Computed values

Ga4Ge2As4H5BrCl4 (space group P3m1) was studied in r2SCAN+rVV10, where its formation energy per atom equals -0.49 eV atom⁻¹.

Sb2Se2S (space group Pnma) was studied in HSE06+D3, where its formation energy per atom equals -0.28 eV atom⁻¹.

Within DFT (r2SCAN), CrGe5Te6Se (space group R3m) is found to have a formation energy per atom of -0.15 eV atom⁻¹.

AgBa2 (space group R-3m) was studied in r2SCAN+rVV10, where its formation energy per atom equals -0.09 eV atom⁻¹.

Within HSEsol, LaTaO4 (space group C2/c) is found to have a formation energy per atom of -3.43 eV atom⁻¹.

Within DFT (r2SCAN), KCaCrO4F (space group C2/c) is found to have a formation energy per atom of -2.65 eV atom⁻¹.

lithium monoboride (LiB) (space group R-3m) was studied in DFT (r2SCAN), where its formation energy per atom equals -0.20 eV atom⁻¹.

Within r2SCAN+rVV10, LiZnTiWO6 (space group R3) is found to have a formation energy per atom of -2.46 eV atom⁻¹.

Within hybrid DFT (HSE06), Ga7LiN7H (space group P3m1) is found to have a formation energy per atom of -0.49 eV atom⁻¹.

Within r2SCAN+U+rVV10, CuTeCl5 (space group C2) is found to have a formation energy per atom of -0.68 eV atom⁻¹.

Within rev-vdW-DF2, SbAs9Cl26 (space group P1) is found to have a formation energy per atom of -0.80 eV atom⁻¹.

Within DFT (r2SCAN), Al4GaMo (space group P6322) is found to have a formation energy per atom of -0.19 eV atom⁻¹.

AlSbB2O6 (space group C2) was studied in rev-vdW-DF2, where its formation energy per atom equals -2.40 eV atom⁻¹.

NbNiH3 (space group Cmcm) was studied in DFT (r2SCAN), where its formation energy per atom equals -0.19 eV atom⁻¹.

SrCs2GeO4 (space group I-4) was studied in DFT (r2SCAN), where its formation energy per atom equals -2.16 eV atom⁻¹.

Re2BaC2 (space group I4/mmm) was studied in DFT (r2SCAN), where its formation energy per atom equals 0.24 eV atom⁻¹.